First-principles data

CdGeN2 [P3m1]; RPBE; theoretical band gap: 0.00 eV
tetragonal In3GaSe4 [I-42m, #121]; DFT-r2SCAN; theoretical band gap: 0.37 eV
HgBa2Ca2Cu3O8 [P4/mmm]; DFT-r2SCAN; volume: 14.9 Å³ per atom
cubic Li3SbTe4 [Pm-3m, #221]; LAK (remark: doubtful: it includes the strain energy of another functional's geometry); formation energy: -0.19 eV per atom
monoclinic CdZn3Se2Te2 [Pm, #6]; BLYP+D3; hole mass (harmonic mean over directions): 0.188 m_e
monoclinic PbGeSSe [Pm, #6], (001) biaxial strain, ε∥ = +2.4%, ε⊥ = 0; PBE0; theoretical smallest direct gap: 1.962 eV
rhombohedral Cd2Mg2ZnTe5 [R3m, #160]; DFT-PBEsol; hole mass (harmonic mean over directions): 0.244 m_e
cubic VCo2Ge [Fm-3m, #225], at p = 8 GPa; WC; density of states within about 0.2 eV of the Fermi level: 1.169 states/eV per atom; mean Fermi velocity: 1.690 10⁵ m/s; spin polarisation near the Fermi level: 21.60 %; largest spin moment on one atom: 0.957 μB
SnSi4Ge5 [Cm], +1.6% uniaxial strain along [001]; PBE+rVV10L (remark: doubtful: the gap is so narrow that the bands may be inverted); electron effective mass: 0.28 electron masses
AlInC3N6 [R3c]; MACE-MPA-0 (machine-learned potential); bulk modulus: 102 GPa
BaSr2Sn3O9 [Cmmm]; DFT-PBE; theoretical band gap: 0.77 eV
AlCu [P-1]; SevenNet-0 (machine-learned potential); formation energy: -0.23 eV per atom; vs experiment: AlCu (η2, C2/m): formation enthalpy = -39.9 kJ/mol
MgSnN2 [R3m]; DFT-r2SCAN (remark: without LO-TO splitting); highest zone-center phonon: 680 cm⁻¹
orthorhombic La4N2Te3 [Pnnm, #58]; SevenNet-l3i5 (machine-learned potential) (remark: without LO-TO splitting); highest zone-center phonon: 467 cm⁻¹
monoclinic Ga2AlAs2Sb [Cm, #8], -0.75% [001] uniaxial strain; DFT-PBE; longest distance from Ga to its first shell of neighbours: 2.670 Å; mean transverse strain: 0.233 %
BiSb3Te6, sheet; revPBE; theoretical band gap: 0.64 eV